DFT results

Cd2Pb2S3Te (Pm, #6); PBEsol; computed minimum direct energy gap: 1.230 eV
Mg2Zn4SeTe5 (P3m1), on the lattice of Cd2Zn4SeTe5; HSEsol; computed energy gap: 1.54 eV
Cl4CsK2Tl (P2/m, #10), +0.8% (001) biaxial strain; r2SCAN; atomic volume: 34.7 Å^3/atom
V3ZrS5Te3 (P3m1), on the lattice of Hf3ZrS5Te3; r2SCAN+D3(BJ); density of states within about 0.4 eV of the Fermi energy: 0.606 states/eV per atom; spin polarization near E_F: 71.67 %; largest local magnetic moment (spin contribution): 1.623 μB
AlN7Sc6 (Immm, #71); PBEsol; minimum optical phonon frequency ω_min at the Γ point (imaginary modes negative): 84.87 cm-1
Ca4MgTe4S (Immm); revTPSS (remark: doubtful: it includes the strain energy of another functional's geometry); ΔE_mix vs. Immm Ca4MgS5 and Immm Ca4MgTe5: 32.86 meV atom⁻¹
Hg2S5Sn2Zn (I-4m2, #119); PBE0; computed energy gap: 1.28 eV
AuLi (P4/nmm, #129), (2,2) superlattice; vdW-DF2 (remark: doubtful: it relaxed to a cell whose proportions differ from the given one's by over 8%); computed energy gap: 0.00 eV
Al2As4In5Sb3 (R3m, #160); PET-OMAD-S (machine-learned potential) (remark: without LO-TO splitting); maximum zone-center phonon frequency (no LO-TO splitting): 345 cm-1
O2Si (I-42d, #122); LDA; computed energy gap: 5.71 eV [measured: O2Si (phase not stated): band gap = 9.0 eV (indirect)]
OSZn2 (Pmc21, #26); PBEsol; computed energy gap: 0.95 eV [measured: ZnO0.5S0.5 (alloy): band gap = 2.6 eV (film)]
BaCu2Sb2Sr (Imm2, #44); r2SCAN; density of states within about 0.4 eV of the Fermi energy: 0.166 states/eV per atom; Γ-point frequency of the computational cell's topmost phonon branch: 182.2 cm-1; ΔE_mix vs. P63/mmc BaCuSb and P63/mmc SrCuSb: 9.597 meV atom⁻¹